Computed values

The reaction O-H* + RuO4 → O-RuO3(OH)* at a full inhibitor layer of HCOOH (bound by HCOOH + OH* → CHO2* + H2O; 4.1 per nm²), less one molecule per cell, on amorphous SiO2 surface bearing 4.1 OH groups per nm² (1.45 nm² cell) was studied in r2SCAN+rVV10 (remark: one patch of a glass that a learned potential made; the slab has a lower form), where its Bader charge on the reacting H atom in the transition state equals 0.65 e and its Bader charge on the reacting Ru atom in the transition state equals 2.45 e.